## Rb2Po (space group Fm-3m, no. 225)
r2SCAN+rVV10 shifted to the HSE06 gap results
absorption coefficient at 589 nm from direct transitions: 0.00 per μm
theoretical maximum power conversion efficiency of a 0.5 μm thick solar cell from direct absorption: 13.4 %